Calculated properties

carbon (#227), substitutional Pt dopant, charge -1, spin 3/2, about Td symmetry, nucleus: C with 4 C at 1.54 to 1.56 Å, 2.96 Å from the atom with the most spin, mean of 12 alike
functional: PBEsol on HSE06 geometries
¹³C isotropic hyperfine parameter a_iso: 4.58 MHz
¹³C anisotropic hyperfine parameter b (A∥ = a + 2b): -0.35 MHz
Voronoi spin population of the atom: 0.019 electrons